DFT results

PBEsol predicts that the band of the torsion of OH bonded to Sn (one mode per cell) at the reacting site before the step Sn-O-H* + HfCl4 → Sn-O-HfCl3* + HCl (earlier: SnCl4 binds at O-H and loses Cl as HCl, then H2O replaces the grafted group's Cl with OH, releasing HCl (three times)) on hydroxylated α-cristobalite SiO2(101) (single silanols, 4.9 OH/nm²) (1.6 nm² supercell) (remark: not checked against measurements; less sure, as it couples to atoms that were held; rough, from few k-points) has an absolute IR intensity A per cell (E ∥ surface, both directions summed) of 10 km/mol.